HgVO3 (C2/m) was studied in DFT (r2SCAN), where its high-frequency relative permittivity equals 5.60.